{"compound": "orthorhombic Au1 Mo1 Ti2", "space_group": "Ama2, no. 40", "method": "PET-OMAD-S (machine-learned potential)", "shear modulus (Hill average) [GPa]": 70.75, "Young's modulus (Hill average) [GPa]": 186.3, "Poisson's ratio (Hill average)": 0.316, "longitudinal speed of sound in a polycrystal [km/s]": 5.067, "transverse speed of sound in a polycrystal [km/s]": 2.626, "elastic Debye temperature [K]": 349.3}